[PET-OMat-S (machine-learned potential)] In6AlN7 [R3m, rhombohedral]: C44 = 51.40 GPa, polycrystalline Poisson's ratio ν (Hill average) = 0.298, empirical Vickers hardness estimate = 8.875 GPa
[PET-OMat-S (machine-learned potential)] Ga3Al3B2P8 [R3m]: C44 = 47.50 GPa, polycrystalline Poisson's ratio ν (Hill average) = 0.252, empirical Vickers hardness estimate = 8.040 GPa
[MACE-MPA-0 (machine-learned potential)] CaNi2Ga2 [I4/mmm, tetragonal]: C44 = 39.60 GPa, polycrystalline Poisson's ratio ν (Hill average) = 0.331, longitudinal sound velocity v_l (polycrystalline) = 4.378 km/s, transverse elastic wave velocity in the polycrystal = 2.203 km/s, Debye temperature from elastic constants = 285.4 K
[r2SCAN] MgHg2ZnSe4 [I-42m, tetragonal]: C44 = 24.85 GPa, highest Γ-point phonon frequency of the simulation cell = 275.7 cm⁻¹, ΔE_mix vs. I-42m Hg3ZnSe4 and I-42m Mg3ZnSe4 = 6.901 meV/atom, polycrystalline Poisson's ratio ν (Hill average) = 0.353, longitudinal sound velocity v_l (polycrystalline) = 3.502 km/s, transverse elastic wave velocity in the polycrystal = 1.668 km/s
[PET-MAD-S 1.6 (machine-learned potential)] Ta4NbW11 [P-4m2, tetragonal]: C44 = 103.5 GPa, polycrystalline Poisson's ratio ν (Hill average) = 0.291
[MACE-MPA-0 (machine-learned potential)] Sr6Pt2Pd [P-31m, trigonal]: C44 = 14.42 GPa, polycrystalline Poisson's ratio ν (Hill average) = 0.301, longitudinal sound velocity v_l (polycrystalline) = 2.915 km/s, transverse elastic wave velocity in the polycrystal = 1.556 km/s, Debye temperature from elastic constants = 152.7 K
[PET-OMat-S (machine-learned potential)] Co5Cu2 [P3m1, trigonal]: C44 = 59.08 GPa, polycrystalline Poisson's ratio ν (Hill average) = 0.303
[PET-OMat-S (machine-learned potential)] RbK3In4Sb4H4 [R3m, rhombohedral]: C44 = 5.52 GPa, highest Γ-point phonon frequency of the simulation cell = 1355 cm⁻¹, ΔE_mix vs. R3m KInSbH and R3m RbInSbH = 0.259 meV/atom, polycrystalline Poisson's ratio ν (Hill average) = 0.287, longitudinal sound velocity v_l (polycrystalline) = 2.928 km/s, transverse elastic wave velocity in the polycrystal = 1.600 km/s